r2SCAN meta-GGA predicts that alpha-PbO2-type germanium dioxide (Pbcn, no. 60) has an ε_s of 13.0. When GeO2 (phase not stated) is measured, the static permittivity is 7.44 (in the basal plane, 298 K, infrared).
r2SCAN+rVV10 gives orthorhombic MnFePt2Ni4 (C222, no. 21) a cell volume per atom of 12.3 Å3/atom.